Computed values

At the r2SCAN molecular dynamics level, one impact of a neutral 50 eV Ar atom on β-phase Si3N4(0001) with NH2 at 6.0 and NH at 6.0 per nm², following replacement of 6.0 NH2 per nm² with Cl (along the normal, straight-in line passing 0.08 Å from H (z = +0.7 Å) and 0.49 Å from N (z = −0.1 Å), z from the top, slab at 0 K) (remark: one trajectory, not a mean) shows a greatest depth of the Ar (below the host's highest atom, negative above it) of 1.09 Å, a closest approach of the projectile to any Cl atom of 2.21 Å, a closest approach of the projectile to any H atom of 1.27 Å, a closest approach of the projectile to any N atom of 1.60 Å, a closest approach of the projectile to any Si atom of 1.97 Å and a greatest recoil energy of any of the slab's Si atoms of 2.49 eV.

According to RPBE molecular dynamics, one impact of a neutral 50 eV Ar atom on Si(100)-(2×1):Br with one Br per dimer Si atom (incident at 30° from the normal, on a line that passes 1.79 Å from Br 2.1 Å above the top and 1.40 Å from Si at the top, slab at 0 K) (remark: not checked against measurements; one trajectory, not a mean) has a greatest depth of the Ar (below the host's highest atom, negative above it) of 0.44 Å and a greatest recoil energy of any of the slab's atoms of 24.55 eV.

At the r2SCAN molecular dynamics level, one impact of a neutral 75 eV Ar atom on pristine ruthenium (0001) surface (normally incident on a substrate at 0 K, aimed 0.1 Å off the outermost ruthenium atom, along a line 0.10 Å from top-layer ruthenium and 1.48 Å from ruthenium 2.0 Å beneath the top) (remark: one trajectory, not a mean) shows a greatest depth of the Ar (below the host's highest atom, negative above it) of -1.08 Å, a closest approach of the projectile to any Ru atom of 1.20 Å and a greatest recoil energy of any of the slab's Ru atoms of 51.92 eV.

According to r2SCAN molecular dynamics, one impact of a neutral 15 eV Ar atom on single WS2 sheet (normal incidence, aimed at a point 0.1 Å from the middle of the widest gap between the top atoms, trajectory passing 1.73 Å and 1.87 Å from two topmost S atoms, slab at 0 K) (remark: one trajectory, not a mean) has a greatest depth of the Ar (below the host's highest atom, negative above it) of -0.43 Å, a closest approach of the projectile to any S atom of 2.12 Å, a closest approach of the projectile to any W atom of 2.72 Å, a greatest recoil energy of any of the slab's S atoms of 0.93 eV and a greatest recoil energy of any of the slab's W atoms of 1.13 eV.

At the r2SCAN molecular dynamics level, one impact of a neutral 50 eV Ar atom on clean (100) surface of Si0.5Ge0.5 with a p(2×2) arrangement of buckled dimers (incident at 55° from the normal, on a line that passes 0.66 Å from Si 3.0 Å below the top and 1.91 Å from Si 1.8 Å below the top, slab at 0 K) (remark: one trajectory, not a mean) shows a greatest depth of the Ar (below the host's highest atom, negative above it) of 1.84 Å, a closest approach of the projectile to any Ge atom of 1.68 Å, a closest approach of the projectile to any Si atom of 1.55 Å, a greatest recoil energy of any of the slab's Si atoms of 10.65 eV and a greatest recoil energy of any of the slab's Ge atoms of 7.60 eV.

According to r2SCAN molecular dynamics, one impact of a neutral 25 eV Ar atom on initially bare W(110), after adding 14.2 O per nm² (incident along the normal, aimed at a point 0.1 Å from the highest W atom, on a line that passes 1.59 Å from O 1.2 Å above the top and 1.61 Å from O 1.2 Å above the top, slab at 0 K) (remark: one trajectory, not a mean) has a greatest depth of the Ar (below the host's highest atom, negative above it) of -1.60 Å, a closest approach of the projectile to any O atom of 1.93 Å, a closest approach of the projectile to any W atom of 1.66 Å, a greatest recoil energy of any of the slab's W atoms of 5.94 eV and a greatest recoil energy of any of the slab's O atoms of 2.25 eV.

According to r2SCAN molecular dynamics, one impact of a neutral 25 eV Ar atom on hydroxylated monoclinic HfO2(-111), with 2.3 terminal OH, 2.3 bridging OH and 2.3 H2O per nm² (incident along the normal, aimed at a point 0.1 Å from the highest Hf atom, on a line that passes 1.78 Å from O 1.0 Å below the top and 0.10 Å from Hf 2.1 Å below the top, slab at 0 K) (remark: one trajectory, not a mean) has a greatest depth of the Ar (below the host's highest atom, negative above it) of 0.59 Å, a closest approach of the projectile to any H atom of 2.23 Å, a closest approach of the projectile to any Hf atom of 1.58 Å and a closest approach of the projectile to any O atom of 2.08 Å.